monoclinic MnCo2Se4 [C2/m]
functional: SevenNet-l3i5 (machine-learned potential)
G_VRH: 37.08 GPa
Hill Young's modulus EH: 94.15 GPa
ν_VRH: 0.270
polycrystalline P-wave velocity: 4.136 km/s
isotropic aggregate VS: 2.323 km/s
Debye temperature derived from elastic moduli: 300.1 K